HISS gives an O vacancy with 2 neighboring O replaced by 2 N, near the a-HfO2/a-In3GaZn2O8 interface (0.5 Å deep in a-In3GaZn2O8, measured from interface 1) (remark: one site in one model; one charge is only metastable; the glass itself may hold the carrier; a nearby site is lower; a lower state of another sort isn't counted; the defect moves or rebonds away from this site; includes a wider rearrangement of the stack; the same calculation in HSE06 missed its lab check) a thermodynamic transition level ε(+3/+2) relative to the valence band maximum of amorphous In3GaZn2O8 of 3.32 eV.
TASK gives an O vacancy near the interface of amorphous Al2O3 on amorphous In3GaZn2O8 (2.8 Å into the amorphous In3GaZn2O8 from interface 2, at a site bonded to 1 Ga + 1 In + 1 Zn) (remark: one site in one model; one charge is only metastable; the glass itself may hold the carrier; includes a wider rearrangement of the stack; not converged with the cell's size; a lower structure may be missing; the same calculation in HSE06 missed its lab check) a thermodynamic transition level ε(+2/+1) relative to the valence band maximum of amorphous In3GaZn2O8 of 2.28 eV.